crystal  system  method  remark  E_TS(covered) − E_TS(clean), both relative to the gas phase [eV]
reaction Ru(tmm)(CO)3* → Ru(tmm)(CO)2* + CO* on Ru(0001) precovered with 1.9 tmm per nm²  1.59 nm² cell, tmm: trimethylenemethane  RPBE//rev-vdW-DF2  the clean surface's value is doubtful  0.65
reaction H₂O* + F* → HF* + OH* on Ir(111) precovered with 13.6 F per nm²  cell cross-section 1.03 nm^2  r2SCAN+rVV10//rev-vdW-DF2  the same calculation in rev-vdW-DF2 missed its lab check on clean surfaces' barriers; the clean surface's value is doubtful; the barrier may be too low, as DFT didn't follow the whole path  -1.28
MoCl₅(ads) → MoCl₄(ads) + Cl(ads) on Mo(110) at a NH precoverage of 10.7 nm⁻²  cell cross-section 1.12 nm^2  RPBE//rev-vdW-DF2  the barrier may be too high, as the path starts above the reactants' lowest state; the layer rearranges into a higher form than its reference, and a lower one may exist; the clean surface's value is doubtful  5.28
the reaction Cu(dmap)2* → Cu(CH3N(CH3)CH2C(CH3)O)(dmap)* + H* on Al-terminated θ-CuAl2(001) precovered with 5.5 CH3 per nm²  1.83 nm² cell, dmap: 1-dimethylamino-2-propoxide  r2SCAN+rVV10//rev-vdW-DF2  the same calculation in rev-vdW-DF2 missed its lab check on clean surfaces' barriers; the surface itself rearranges; the layer rearranges into a higher form than its reference, and a lower one may exist; it binds differently on the clean surface  1.32
reaction Mo(CO)6* → Mo(CO)5* + CO* on Si-terminated tetragonal MoSi2(112) precovered with 2.4 Cl per nm²  cell cross-section 1.65 nm^2  rev-vdW-DF2  this method missed its lab check on clean surfaces' barriers; it binds differently on the clean surface; the clean surface's cell may differ in width  0.01
reaction SiH4* → SiH3* + H* on Ni/Si-terminated NiSi(111) precovered with 1.3 (Cp) per nm²  cell cross-section 1.54 nm^2  r2SCAN+rVV10//rev-vdW-DF2  the same calculation in rev-vdW-DF2 missed its lab check on clean surfaces' barriers; the barrier may be too low, as DFT didn't follow the whole path; the clean surface's cell may differ in width; the clean surface's value is doubtful; it binds differently on the clean surface; the top lies below the separated reactants or products  -0.18
reaction Rh(acac)(cod)* → Rh(acac)* + cod* on Rh(111) precovered with 10.2 Si per nm²  1.57 nm² cell, acac: acetylacetonate, cod: 1,5-cyclooctadiene  r2SCAN+rVV10//rev-vdW-DF2  the same calculation in rev-vdW-DF2 missed its lab check on clean surfaces' barriers; the barrier may be far too high, as the path may not begin at the reactant's lowest pose; the surface itself rearranges; the clean surface's value is doubtful; only an estimate, as no saddle converged; the slab's lower magnetic state isn't used; it binds differently on the clean surface  -0.61
the reaction NH* + O* → OH* + N* on Si-terminated CoSi2(111) precovered with 5.4 SiCl per nm²  1.12 nm² cell  optB88-vdW//rev-vdW-DF2  the same calculation in rev-vdW-DF2 missed its lab check on clean surfaces' barriers; only an estimate, as no saddle converged; the top lies below the separated reactants or products  -0.12